Calculations on PdCu4Bi (F-43m) with HSE06 yield a density of states within about 0.2 eV of the Fermi level of 0.335 states/eV per atom.
With PET-OMAD-S (machine-learned potential), we obtain for ordered Ba1.5Sr0.5Pd2Ag (C2) a transverse speed of sound in a polycrystal of 1.649 km/s and an elastic Debye temperature of 188.0 K.
With r2SCAN, we obtain for ZnInGaTe4 (I-4) a hole mass (harmonic mean over directions) of 0.259 m_e.
Calculations on YScGe (P4/nmm) with vdW-DF3-opt2 yield a density of states within about 0.2 eV of the Fermi level of 1.055 states/eV per atom.